Task: estimate the HSE06@PBE result for the (001) surface of SiGe (Pmma) (16.8 Å film, hydrogen-capped).
Answer: CBM depth below vacuum 3.52 eV

When the (110) surface of GaAs (F-43m) is measured, the electron affinity is 4.07 eV (single crystal, (110) face, photoelectric threshold minus gap).
Task: estimate the PBEsol result for the (110) surface plane of cubic GaAs (12.2 Å film).
Answer: CBM depth below vacuum 3.96 eV

Task: estimate the PBE0@PBE result for the (11-20) surface plane of ordered Ga0.25Al0.75N (P3m1) (7.8 Å film).
Answer: CBM depth below vacuum 2.54 eV

Task: estimate the r2SCAN result for the (11-20) surface plane of KBiS2 (R-3m) (6.1 Å film).
Answer: CBM depth below vacuum 3.34 eV

Task: estimate the r2SCAN+D3(BJ) result for the (110) surface plane of cubic AlP (3.9 Å film).
Answer: CBM depth below vacuum 3.70 eV

Task: estimate the HSE06 result for a (11-20) film of MgSiAs2 (about 10 Å thick (on the ordered crystal's own axes), with Sb for the outermost As).
Answer: CBM depth below vacuum 4.17 eV

Q: What does PBEsol give for the (100) surface plane of ordered Zr0.5Ti0.5O2 (I-4m2) (7.8 Å film)?
A: The CBM depth below vacuum is 3.92 eV.

Task: estimate the HSE06 result for the (11-20) surface plane of InGa2Sb3 (P3m1) (8.8 Å film).
Answer: CBM depth below vacuum 3.76 eV

Q: What does r2SCAN give for the (001) surface of orthorhombic ZnSb (Pbca) (8.1 Å film)?
A: The CBM depth below vacuum is 4.03 eV.

Task: estimate the PBEsol result for the (010) surface plane of Na5LiC6 (Imm2) (12.1 Å film).
Answer: CBM depth below vacuum 1.38 eV

Task: estimate the PBE result for the (11-20) surface plane of ordered CdSe0.5Te0.5 (P3m1) (9.1 Å film).
Answer: CBM depth below vacuum 4.13 eV

Q: What does PBE give for the (100) surface plane of BaLi2GeS4 (I-42m) (16.7 Å film)?
A: The CBM depth below vacuum is 4.02 eV.

Q: What does HSE06 give for a sheet of Mo4SeS5Te2 (remark: doubtful)?
A: The CBM depth below vacuum is 3.95 eV.

Q: What does PBEsol give for the (100) surface plane of ordered Hf0.5Ti0.5O2 (P2_1) (9.7 Å film)?
A: The CBM depth below vacuum is 4.95 eV.

Q: What does PBE give for the (010) surface plane of InGa2P3 (Imm2) (11.8 Å film)?
A: The CBM depth below vacuum is 4.30 eV.

Q: What does PBE give for the (110) surface plane of ZrNF (F-43m) (5.5 Å film)?
A: The CBM depth below vacuum is 2.33 eV.